Relaxed structures from a DFT study of these cases:
- a P vacancy with added H near the interface of Al2O3 on In-terminated InP(001)
- a P vacancy near the interface of Al2O3 on In-terminated InP(001)

They can include metastable forms and reference structures, such as a clean host or a free molecule. Learned potentials proposed many of the starting structures, and made any amorphous part.

A periodic cell (Al58H3In56O98P47, charge +2), relaxed in r2SCAN:
262
Lattice="11.8136 0 0 0 11.8136 0 0.3338 0.4991 31.6408" pbc="T T T"
In 6.457 5.718 -0.003
In 0.511 0.141 0.065
In 8.984 3.053 0.146
O 7.9 10.86 0.11
In 2.758 3.311 0.21
In 11.508 6.293 0.164
In 6.064 0.038 0.424
In 8.922 9.231 0.903
In 2.934 9.08 0.992
P 4.521 4.751 1.538
P 7.412 1.775 1.698
P 10.289 4.642 1.693
P 1.55 1.715 1.815
P 1.358 7.401 1.841
P 7.315 7.485 1.762
P 10.651 10.777 1.853
P 4.551 10.63 2.033
In 5.894 3.271 3.128
In 8.966 0.299 3.184
In 11.82 3.189 3.171
In 3.065 6.062 3.204
In 8.846 6.085 3.238
In 0.046 9.101 3.299
In 2.976 0.322 3.371
In 5.973 8.979 3.356
P 4.546 1.766 4.735
P 10.37 1.762 4.741
P 1.548 4.606 4.679
P 7.383 4.629 4.732
P 10.364 7.568 4.707
P 7.507 10.557 4.674
P 4.423 7.568 4.778
P 1.555 10.548 4.785
In 6.004 0.208 6.147
In 0.074 6.106 6.142
In 11.841 0.234 6.17
In 3.005 3.167 6.195
In 8.882 3.187 6.207
In 5.946 6.11 6.212
In 8.927 9.071 6.18
In 3.006 9.083 6.252
P 1.529 1.682 7.674
P 7.444 1.673 7.692
P 4.474 4.63 7.693
P 10.398 4.654 7.666
P 1.517 7.578 7.683
P 7.434 7.607 7.673
P 10.392 10.548 7.672
P 4.521 10.565 7.677
In 3.012 0.206 9.127
In 8.92 0.192 9.145
In 5.958 3.151 9.135
In 11.862 3.161 9.124
In 3.002 6.106 9.133
In 8.923 6.131 9.121
In 5.964 9.071 9.15
In 11.85 9.058 9.127
P 4.479 1.683 10.63
P 10.412 1.667 10.637
P 1.506 4.655 10.628
P 7.44 4.653 10.61
P 4.503 7.548 10.625
P 10.394 7.582 10.644
P 1.531 10.522 10.611
P 7.446 10.534 10.649
In 3.021 3.206 12.043
In 8.917 3.17 12.037
In 2.97 8.986 12.035
In 5.984 0.231 12.082
In 5.978 6.097 12.124
In 11.884 6.135 12.118
In 8.906 9.036 12.097
In 11.871 11.969 12.089
P 4.477 10.466 13.44
P 1.57 1.705 13.55
P 7.447 1.756 13.563
P 4.459 4.63 13.602
P 10.39 4.633 13.611
P 7.507 7.522 13.638
P 10.363 10.512 13.6
P 1.533 7.584 13.651
In 11.625 2.876 14.898
In 5.945 9.052 14.933
In 3.03 11.926 14.882
In 8.896 0.245 14.996
In 5.939 3.185 15.069
In 2.915 5.986 15.103
In 11.803 9.02 15.092
In 8.877 5.967 15.172
H 1.846 4.956 16.086
P 4.813 1.251 16.344
P 4.543 7.512 16.438
P 7.362 10.616 16.387
P 1.381 10.733 16.414
P 10.315 1.644 16.669
P 7.346 4.58 16.696
P 10.476 7.37 16.7
In 2.921 9.05 17.45
In 8.85 9.052 17.613
In 6.242 6.47 18.022
In 3.347 2.035 18.078
In 0.216 0.456 18.18
In 8.791 3.057 18.201
O 1.408 7.948 18.406
In 6.303 11.981 18.364
O 7.249 8.148 18.646
O 1.396 2.133 18.68
In 11.863 6.417 18.67
O 7.808 1.413 19.154
O 4.492 3.301 19.183
H 9.671 4.134 19.232
O 2.678 10.148 19.284
O 8.581 10.294 19.351
O 4.107 0.772 19.704
O 3.397 6.02 19.652
O 0.614 4.724 19.836
Al 1.283 9.068 19.761
O 5.64 10.389 19.804
Al 4.567 4.816 20.004
O 6.063 5.805 20.002
Al 7.114 9.337 19.972
O 11.369 9.368 20.004
O 11.515 11.826 20.114
Al 1.058 3.03 20.173
Al 3.921 10.909 20.313
Al 10.056 10.721 20.357
O 11.56 6.969 20.703
Al 4.372 2.265 20.827
Al 7.924 1.433 20.983
O 11.371 2.544 20.964
O 6.216 2.17 21.132
Al 3.042 6.815 21.126
O 2.183 8.32 21.093
O 2.531 2.989 21.17
O 9.496 0.492 21.341
Al 0.367 5.518 21.429
O 7.078 8.269 21.412
O 4.699 4.009 21.607
Al 6.143 6.723 21.57
Al 10.883 8.406 21.563
O 9.477 9.59 21.607
O 8.482 3.089 21.683
Al 11.335 0.88 21.85
O 3.134 10.64 21.955
Al 10.205 3.292 22.133
Al 6.656 3.683 22.149
O 2.039 5.658 22.094
O 4.476 6.918 22.142
O 7.265 11.939 22.129
O 4.239 1.123 22.325
O 10.845 4.919 22.423
O 1.219 0.927 22.542
Al 2.99 4.101 22.593
O 6.855 5.448 22.578
Al 2.115 9.253 22.624
O 9.797 7.442 22.676
Al 8.392 8.6 22.718
O 0.295 9.096 22.69
Al 5.915 1.039 22.839
Al 8.909 11.528 23.032
Al 2.801 12.097 23.025
O 10.8 11.477 23.207
O 10.934 2.268 23.388
O 6.436 2.662 23.576
Al 10.164 6.067 23.692
O 1.544 3.746 23.75
O 2.832 8.116 23.789
O 4.081 4.754 23.875
O 8.492 10.003 23.886
Al 1.02 2.045 23.968
Al 3.76 6.573 24.011
O 7.546 7.722 24.042
Al 11.741 10.263 24.004
O 8.757 1.145 24.143
O 1.778 10.379 24.214
Al 7.131 6.039 24.284
O 2.753 1.25 24.537
O 8.851 5.211 24.456
O 6.098 0.419 24.585
O 11.67 6.381 24.59
Al 7.253 1.743 24.827
Al 1.117 5.117 24.888
O 5.275 6.856 24.861
Al 10.228 1.643 25.099
Al 2.373 9.006 25.258
Al 8.129 8.966 25.319
O 12.017 1.423 25.397
Al 4.973 4.523 25.388
O 6.709 4.748 25.422
O 2.556 5.969 25.388
O 10.958 9.585 25.416
O 6.325 9.571 25.591
O 9.413 7.596 25.748
O 10.162 3.331 25.946
Al 8.451 4.138 25.902
Al 11.331 7.788 25.885
Al 3.646 1.386 26.076
O 4.57 2.941 26.126
Al 5.378 8.172 26.072
Al 6.035 11.237 26.068
O 7.768 2.509 26.263
O 1.212 8.34 26.375
O 3.701 8.763 26.36
O 9.681 0.473 26.473
O 0.999 4.275 26.453
O 4.516 11.797 26.737
O 8.557 9.73 26.913
Al 10.228 10.534 26.902
Al 0.707 0.984 26.998
O 4.462 5.311 27
Al 11.356 3.602 27.243
Al 2.586 5.082 27.157
O 11.072 6.541 27.193
Al 9.305 6.649 27.239
O 6.554 7.444 27.234
O 12.029 11.18 27.236
O 2.348 1.44 27.31
O 8.628 5.049 27.439
O 6.894 12.095 27.399
Al 8.387 1.288 27.598
Al 2.572 8.089 27.749
Al 4.789 3.635 27.896
O 11.49 2.002 28.034
O 1.9 6.43 28.104
Al 5.541 6.318 28.257
Al 7.642 8.857 28.271
O 3.047 3.789 28.374
O 10.789 9.43 28.42
O 4.142 7.539 28.517
Al 5.358 12.155 28.54
O 4.86 2.061 28.615
O 6.143 4.618 28.63
Al 12.062 6.139 28.561
O 6.066 9.681 28.612
O 8.829 7.476 28.663
O 8.565 2.677 28.765
O 11.642 4.437 28.821
O 1.981 9.525 28.846
Al 0.39 10.371 28.773
Al 3.041 1.917 28.946
Al 7.872 4.254 28.911
O 9.197 12.114 29.019
O 3.662 11.944 29.339
Al 10.633 1.233 29.419
Al 5.153 8.55 29.562
Al 10.002 8.401 29.686
O 11.463 7.124 29.807
O 8.458 9.541 29.779
O 6.107 7.09 29.916
O 11.777 11.722 29.892
Al 3.002 10.498 29.97
Al 8.036 11.211 29.999
O 6.433 12.022 30.014
O 1.717 2.16 30.145
Al 0.548 3.502 30.178
O 8.114 4.837 30.613
O 10.896 2.489 30.727
O 4.152 9.364 30.706
H 4.278 2.998 30.857
O 1.27 4.751 31.192
O 10.366 8.437 31.439
O 2.095 10.828 31.43

A periodic cell (Al58H3In56O98P47), relaxed in r2SCAN:
262
Lattice="11.8136 0 0 0 11.8136 0 0.3338 0.4991 31.6408" pbc="T T T"
In 0.493 0.153 0.066
In 8.957 3.068 0.139
O 7.87 10.867 0.112
In 2.738 3.324 0.23
In 11.493 6.295 0.16
In 6.04 0.048 0.432
In 8.895 9.232 0.896
In 2.903 9.085 0.976
P 4.495 4.763 1.55
P 7.39 1.786 1.7
P 10.261 4.649 1.69
P 1.521 1.72 1.818
P 1.334 7.408 1.841
P 7.284 7.491 1.758
P 10.622 10.78 1.848
P 4.519 10.631 2.027
In 5.865 3.273 3.145
In 8.938 0.298 3.2
In 11.782 3.188 3.189
In 3.029 6.066 3.228
In 8.812 6.087 3.246
In 11.825 9.103 3.31
In 2.941 0.316 3.384
In 5.939 8.981 3.368
P 4.51 1.762 4.739
P 1.509 4.601 4.691
P 7.352 4.632 4.74
P 10.328 7.567 4.71
P 7.474 10.554 4.683
P 10.338 1.757 4.756
P 4.393 7.57 4.791
P 1.52 10.543 4.793
In 5.962 0.2 6.175
In 11.807 0.222 6.206
In 2.964 3.154 6.221
In 8.843 3.183 6.236
In 5.91 6.103 6.243
In 11.838 6.097 6.171
In 8.887 9.06 6.21
In 2.962 9.075 6.283
P 1.496 1.665 7.699
P 7.396 1.671 7.702
P 4.431 4.62 7.703
P 10.35 4.649 7.69
P 1.473 7.562 7.694
P 7.398 7.594 7.697
P 10.357 10.529 7.69
P 4.476 10.559 7.695
In 2.972 0.185 9.191
In 8.879 0.187 9.166
In 5.907 3.143 9.177
In 11.822 3.15 9.162
In 2.946 6.08 9.169
In 8.87 6.112 9.189
In 11.807 9.03 9.175
In 5.909 9.05 9.186
P 10.36 1.66 10.637
P 4.441 7.522 10.642
P 1.491 10.483 10.646
P 7.394 10.529 10.639
P 4.426 1.693 10.672
P 1.472 4.625 10.659
P 7.368 4.633 10.658
P 10.375 7.54 10.687
In 5.941 0.221 12.11
In 8.889 3.167 12.093
In 2.907 8.923 12.11
In 8.847 9.018 12.099
In 11.832 11.976 12.114
In 2.928 3.158 12.152
In 11.831 6.047 12.214
In 5.874 6.064 12.195
P 4.428 10.455 13.44
P 10.317 10.5 13.548
P 1.445 1.685 13.6
P 7.413 1.729 13.58
P 7.428 7.516 13.61
P 10.351 4.542 13.661
P 4.345 4.615 13.732
P 1.499 7.495 13.737
In 5.957 9.11 14.94
In 2.955 11.914 14.877
In 8.922 0.241 15.01
In 5.933 3.176 15.111
In 8.956 6.094 15.149
In 11.651 8.941 15.08
In 11.743 3.021 15.214
In 2.956 6.062 15.37
P 4.821 1.183 16.314
H 0.891 3.982 16.308
P 1.329 10.623 16.346
P 7.414 10.586 16.385
P 4.618 7.66 16.528
P 7.438 4.566 16.644
P 10.343 1.485 16.708
P 10.547 7.335 16.714
In 8.94 9.004 17.586
In 2.889 9.109 17.58
In 6.37 6.461 17.939
In 3.398 1.913 18.089
In 8.877 2.983 18.139
In 1.851 5.646 18.052
In 0.324 12.075 18.216
O 1.456 7.717 18.336
In 6.377 11.922 18.331
O 7.346 8.106 18.667
O 1.465 1.968 18.758
O 7.785 1.415 19.162
O 4.436 3.326 19.166
O 2.801 10.338 19.168
H 9.615 4.01 19.31
O 8.56 10.311 19.34
O 3.391 5.998 19.627
O 4.23 0.81 19.758
O 0.823 4.649 19.754
Al 0.803 8.325 19.802
O 5.697 10.382 19.81
Al 7.141 9.326 19.935
O 11.136 9.264 19.923
Al 4.631 4.815 19.982
O 6.064 5.851 19.961
Al 1.128 2.946 20.185
O 11.528 11.729 20.166
Al 10.01 10.72 20.328
Al 3.979 10.924 20.273
Al 4.396 2.288 20.839
O 11.75 7.099 20.805
Al 7.93 1.456 20.966
O 11.416 2.517 20.957
O 2.211 8.351 20.956
Al 3.065 6.851 21.123
O 6.238 2.22 21.159
O 2.578 2.947 21.217
Al 0.422 5.519 21.25
O 9.503 0.532 21.33
O 7.091 8.293 21.415
Al 6.175 6.744 21.525
O 4.722 4.058 21.593
Al 10.798 8.446 21.597
O 8.505 3.111 21.7
O 9.443 9.699 21.693
Al 11.355 0.838 21.793
O 3.18 10.671 21.94
O 2.077 5.658 22.04
Al 10.243 3.295 22.083
O 4.507 6.939 22.097
O 7.275 11.979 22.142
Al 6.713 3.709 22.151
O 10.88 4.95 22.277
O 4.26 1.176 22.368
O 1.22 0.931 22.541
Al 2.105 9.299 22.489
Al 3.011 4.116 22.574
O 6.887 5.485 22.556
O 9.733 7.456 22.645
O 0.279 9.176 22.623
Al 8.344 8.658 22.741
Al 5.934 1.087 22.841
Al 8.919 11.543 23.009
Al 2.819 12.118 23.007
O 10.801 11.542 23.236
O 10.95 2.355 23.41
O 6.457 2.716 23.595
Al 10.196 6.044 23.576
O 1.562 3.772 23.74
O 2.8 8.128 23.685
Al 1.011 2.075 23.94
O 4.09 4.784 23.862
O 8.464 10.051 23.926
Al 3.754 6.6 23.973
Al 11.758 10.31 23.977
O 8.771 1.172 24.139
O 7.529 7.765 24.067
O 1.78 10.403 24.174
Al 7.172 6.07 24.255
O 8.887 5.24 24.417
O 2.749 1.264 24.536
O 11.649 6.395 24.545
O 6.109 0.467 24.598
Al 7.279 1.776 24.821
Al 1.116 5.146 24.848
O 5.254 6.892 24.84
Al 10.243 1.679 25.07
Al 2.358 9.007 25.168
Al 8.117 9.005 25.339
O 12.026 1.464 25.392
Al 4.996 4.561 25.362
O 6.734 4.806 25.411
O 2.546 6.014 25.353
O 10.959 9.618 25.384
O 6.315 9.613 25.613
O 9.399 7.651 25.769
Al 11.311 7.811 25.844
O 10.167 3.365 25.948
Al 8.474 4.176 25.883
Al 5.368 8.202 26.047
Al 3.648 1.42 26.059
O 4.578 2.981 26.114
Al 6.04 11.285 26.07
O 7.775 2.553 26.26
O 1.204 8.36 26.314
O 3.682 8.794 26.29
O 1.002 4.321 26.43
O 9.689 0.513 26.474
O 4.524 11.844 26.749
O 8.557 9.779 26.925
Al 10.234 10.568 26.875
Al 0.714 1.017 26.984
O 4.461 5.35 26.972
Al 2.585 5.126 27.122
Al 11.371 3.635 27.227
O 11.074 6.574 27.173
Al 9.307 6.686 27.238
O 6.553 7.484 27.22
O 12.028 11.214 27.22
O 2.354 1.477 27.305
O 8.631 5.086 27.428
O 6.897 12.137 27.409
Al 8.394 1.328 27.591
Al 2.566 8.137 27.686
Al 4.782 3.674 27.872
O 11.501 2.037 28.028
O 1.903 6.477 28.073
Al 5.536 6.354 28.228
Al 7.651 8.896 28.273
O 3.042 3.835 28.351
O 10.796 9.457 28.409
Al 12.069 6.179 28.539
O 4.144 7.597 28.459
Al 5.355 12.209 28.539
O 4.854 2.112 28.617
O 6.14 4.654 28.601
O 6.084 9.71 28.638
O 8.827 7.506 28.668
O 8.565 2.716 28.76
O 11.654 4.474 28.805
O 1.985 9.566 28.806
Al 0.39 10.405 28.754
Al 3.035 1.962 28.939
Al 7.866 4.29 28.894
O 9.191 12.157 29.029
O 3.662 11.984 29.343
Al 10.635 1.267 29.407
Al 5.141 8.574 29.547
Al 10.01 8.431 29.68
O 11.473 7.153 29.796
O 8.475 9.578 29.777
O 6.067 7.098 29.908
O 11.776 11.753 29.876
Al 2.998 10.529 29.951
Al 8.025 11.244 29.997
O 6.425 12.065 30.015
O 1.711 2.196 30.135
Al 0.54 3.534 30.169
O 8.091 4.861 30.603
O 10.887 2.522 30.715
O 4.131 9.38 30.688
H 4.252 3.022 30.857
O 1.257 4.777 31.193
O 10.353 8.444 31.437
O 2.074 10.84 31.406
In 6.757 6.229 31.635

A periodic cell (Al58H3In56O98P47, charge +1, net moment 1 μB), relaxed in r2SCAN:
262
Lattice="11.8136 0 0 0 11.8136 0 0.3338 0.4991 31.6408" pbc="T T T"
In 6.453 5.729 -0.002
In 0.509 0.146 0.07
In 8.982 3.064 0.147
O 7.9 10.865 0.109
In 2.758 3.32 0.215
In 11.503 6.307 0.164
In 6.067 0.045 0.429
In 8.925 9.24 0.912
In 2.935 9.089 0.995
P 4.523 4.758 1.54
P 7.415 1.783 1.699
P 10.291 4.652 1.692
P 1.553 1.722 1.817
P 1.359 7.409 1.84
P 7.317 7.492 1.762
P 10.654 10.786 1.858
P 4.553 10.637 2.034
In 5.898 3.28 3.136
In 8.97 0.31 3.194
In 11.825 3.2 3.178
In 3.067 6.069 3.209
In 8.849 6.093 3.246
In 0.052 9.11 3.308
In 2.979 0.33 3.38
In 5.978 8.987 3.363
P 4.552 1.774 4.737
P 10.377 1.772 4.742
P 1.554 4.615 4.682
P 7.388 4.636 4.736
P 10.37 7.575 4.708
P 7.513 10.565 4.674
P 4.428 7.574 4.778
P 1.561 10.554 4.789
In 6.013 0.216 6.158
In 11.85 0.245 6.183
In 3.013 3.176 6.207
In 8.892 3.197 6.22
In 0.082 6.116 6.155
In 5.949 6.117 6.223
In 8.935 9.079 6.19
In 3.012 9.087 6.264
P 1.538 1.692 7.678
P 7.455 1.679 7.694
P 4.482 4.636 7.701
P 10.411 4.661 7.669
P 1.525 7.585 7.692
P 7.442 7.613 7.672
P 4.53 10.571 7.676
P 10.401 10.557 7.672
In 3.023 0.212 9.138
In 11.877 3.173 9.147
In 8.932 6.137 9.131
In 11.863 9.077 9.145
In 8.937 0.205 9.161
In 5.975 3.16 9.152
In 3.002 6.103 9.154
In 5.973 9.077 9.159
P 4.493 1.687 10.628
P 10.428 1.674 10.643
P 7.473 4.645 10.615
P 4.513 7.552 10.623
P 10.405 7.592 10.639
P 7.458 10.542 10.646
P 1.533 10.551 10.62
P 1.518 4.658 10.651
In 2.974 9 12.027
In 5.998 0.238 12.091
In 11.908 0.217 12.139
In 3.009 3.163 12.075
In 8.972 3.189 12.083
In 5.998 6.09 12.113
In 11.853 6.123 12.143
In 8.92 9.046 12.102
P 4.486 10.469 13.437
P 1.537 1.762 13.619
P 7.467 1.758 13.562
P 4.486 4.619 13.58
P 10.457 4.587 13.65
P 7.514 7.524 13.625
P 1.539 7.593 13.63
P 10.384 10.524 13.588
In 3.03 11.958 14.85
In 5.945 9.041 14.929
In 8.968 0.294 14.998
In 5.958 3.187 15.071
In 2.927 5.977 15.075
In 8.916 5.953 15.12
In 11.828 9.04 15.08
In 0.188 3.267 15.286
H 1.701 4.786 15.83
P 4.829 1.242 16.346
P 7.409 10.605 16.332
P 4.55 7.497 16.436
P 1.401 10.743 16.414
P 10.36 1.687 16.629
P 7.39 4.578 16.679
P 10.487 7.372 16.677
In 2.919 9.037 17.431
In 8.862 9.046 17.597
In 6.276 6.453 17.997
In 3.339 1.989 18.078
In 11.982 0.468 18.164
In 8.837 3.023 18.174
In 6.38 11.94 18.297
O 1.407 7.926 18.399
O 7.264 8.138 18.64
O 1.394 2.108 18.698
In 11.848 6.399 18.65
O 7.802 1.41 19.156
O 4.459 3.29 19.184
H 9.62 4.125 19.262
O 2.684 10.119 19.28
O 8.573 10.296 19.34
O 4.04 0.774 19.74
O 3.374 6.01 19.656
Al 1.279 9.055 19.744
O 0.608 4.712 19.834
O 5.641 10.397 19.784
Al 4.553 4.811 19.988
O 6.045 5.807 19.988
Al 7.107 9.333 19.955
O 11.364 9.358 19.994
O 11.511 11.812 20.121
Al 1.053 3.019 20.171
Al 10.049 10.716 20.345
Al 3.915 10.904 20.298
O 11.545 6.957 20.693
Al 4.348 2.263 20.824
Al 7.908 1.432 20.974
O 11.363 2.536 20.968
O 6.199 2.168 21.138
Al 3.028 6.811 21.123
O 2.165 8.314 21.093
O 2.514 2.992 21.186
O 9.484 0.489 21.34
Al 0.359 5.511 21.418
O 7.066 8.269 21.404
Al 10.877 8.399 21.549
O 4.689 4.016 21.602
Al 6.128 6.721 21.553
O 9.471 9.582 21.596
O 8.469 3.084 21.69
Al 11.329 0.866 21.83
O 3.13 10.639 21.956
Al 10.195 3.285 22.128
Al 6.641 3.686 22.141
O 2.025 5.661 22.101
O 4.464 6.92 22.139
O 7.255 11.946 22.137
O 4.226 1.141 22.344
O 10.839 4.913 22.418
O 1.206 0.923 22.544
Al 2.982 4.104 22.589
O 6.845 5.453 22.571
Al 2.104 9.255 22.616
O 9.788 7.439 22.672
Al 8.384 8.6 22.707
O 0.282 9.094 22.687
Al 5.904 1.054 22.834
Al 8.898 11.537 23.027
Al 2.794 12.101 23.017
O 10.79 11.481 23.209
O 10.925 2.278 23.398
O 6.426 2.676 23.579
Al 10.159 6.061 23.68
O 1.539 3.745 23.757
O 2.822 8.117 23.786
O 4.073 4.758 23.874
O 8.486 10.006 23.877
Al 1.004 2.046 23.962
Al 3.754 6.577 23.999
O 7.539 7.727 24.039
Al 11.728 10.261 23.996
O 8.748 1.149 24.148
O 1.761 10.375 24.214
Al 7.125 6.044 24.274
O 2.738 1.242 24.541
O 8.844 5.217 24.455
O 6.089 0.431 24.588
O 11.658 6.38 24.59
Al 7.246 1.753 24.822
Al 1.111 5.119 24.883
O 5.264 6.864 24.856
Al 10.221 1.651 25.095
Al 2.36 9.005 25.252
Al 8.123 8.972 25.31
O 12.008 1.433 25.401
Al 4.966 4.526 25.384
O 6.701 4.759 25.421
O 2.548 5.973 25.387
O 10.949 9.588 25.415
O 6.317 9.579 25.588
O 9.403 7.604 25.752
Al 8.442 4.146 25.9
Al 11.32 7.789 25.88
O 10.151 3.337 25.953
Al 3.639 1.387 26.071
O 4.562 2.945 26.125
Al 5.368 8.179 26.064
Al 6.031 11.247 26.066
O 7.758 2.517 26.262
O 1.202 8.341 26.374
O 3.69 8.767 26.357
O 9.676 0.48 26.476
O 0.99 4.283 26.454
O 4.513 11.803 26.741
O 8.548 9.738 26.907
Al 10.222 10.539 26.896
Al 0.703 0.989 26.996
O 4.455 5.316 26.997
Al 11.351 3.605 27.242
Al 2.578 5.089 27.152
O 11.062 6.545 27.193
Al 9.295 6.655 27.239
O 6.541 7.453 27.232
O 12.023 11.185 27.235
O 2.344 1.443 27.311
O 8.615 5.057 27.439
O 6.89 12.1 27.402
Al 8.381 1.297 27.597
Al 2.563 8.093 27.745
Al 4.78 3.64 27.892
O 11.487 2.006 28.035
O 1.891 6.434 28.104
Al 5.531 6.324 28.253
Al 7.632 8.868 28.265
O 3.039 3.794 28.37
O 10.781 9.437 28.418
O 4.132 7.544 28.517
Al 5.353 12.159 28.541
O 4.855 2.067 28.616
O 6.132 4.625 28.63
Al 12.053 6.143 28.56
O 6.055 9.689 28.609
O 8.819 7.485 28.661
O 8.55 2.685 28.763
O 11.636 4.441 28.821
O 1.974 9.529 28.846
Al 0.383 10.376 28.771
Al 3.035 1.922 28.945
Al 7.861 4.262 28.911
O 9.194 12.125 29.023
O 3.657 11.948 29.34
Al 10.634 1.236 29.421
Al 5.145 8.555 29.559
Al 9.992 8.41 29.683
O 11.451 7.127 29.806
O 8.448 9.55 29.771
O 6.099 7.096 29.914
O 11.774 11.724 29.893
Al 2.996 10.502 29.97
Al 8.032 11.22 30
O 6.429 12.028 30.016
O 1.712 2.162 30.143
Al 0.546 3.507 30.178
O 8.109 4.847 30.611
O 10.893 2.495 30.726
O 4.146 9.368 30.705
H 4.27 3.008 30.851
O 1.271 4.756 31.189
O 10.364 8.456 31.433
O 2.092 10.834 31.432
